First-principles data

TaNb$_2$N$_5$ [No. 12], (110) face
functional: DFT-r2SCAN
specific surface energy: 0.85 J/m^2

RhTaO$_4$ [No. 109]
functional: DFT-r2SCAN
calculated bandgap energy: 1.33 eV

lanthanum sulfide [No. 115], spin-restricted
functional: r2SCAN+rVV10
density ρ: 4.77 g/cc
cohesive energy (E$_{coh}$): 6.01 eV/atom
experimental value: La2S3 (cubic, I-43d): density 4.9 g/cm³ (298 K); La2S3 (phase not stated): cohesive energy 6.04 eV per atom (heats of formation)

PtGaSbS$_6$ [No. 13], spin-restricted
functional: r2SCAN+rVV10
ΔE$_f$: -0.40 eV/atom

BaNb$_2$Co$_2$As$_4$ [No. 11]
functional: DFT-r2SCAN
remark: the magnetic order is undecided
largest atom-resolved magnetic moment: 1.15 Bohr magnetons
magnetization: 0.00 T
magnitude of the spin polarisation of the Fermi-level density of states: 0.00 %
ferromagnetic stabilization energy relative to the lowest competing magnetic order: -2 meV per magnetic atom

Cr$_2$IrSe$_5$ [No. 11]
functional: r2SCAN+rVV10
largest atom-resolved magnetic moment: 2.89 Bohr magnetons
magnetization: 0.00 T
ferromagnetic stabilization energy relative to the lowest competing magnetic order: -10 meV per magnetic atom

Zr2Te3F2 [P21]
functional: r2SCAN+rVV10
volume per atom: 25.6 A^3/atom

CuCdSi3As5 [C2221]
functional: r2SCAN+rVV10
density ρ: 4.86 g/cc
decomposition energy ΔE$_d$ (compound minus competing phases): 38 meV atom⁻¹
cohesive energy (E$_{coh}$): 3.62 eV/atom

Mg$_5$V$_3$O$_8$ [No. 63]
functional: r2SCAN+U
volume per atom: 9.6 A^3/atom

CoMnTiO$_4$ [No. 74]
functional: r2SCAN+U
density ρ: 4.75 g/cc
decomposition energy ΔE$_d$ (compound minus competing phases): 50 meV atom⁻¹

Na$_3$LaOs$_2$Si$_2$O$_{12}$ [No. 201]
functional: DFT-HSE06
largest atom-resolved magnetic moment: 1.35 Bohr magnetons
magnetization: 0.00 T
ferromagnetic stabilization energy relative to the lowest competing magnetic order: -64 meV per magnetic atom

ScZrMn3Co [Cmc21]
functional: DFT-r2SCAN
compression modulus: 88 GPa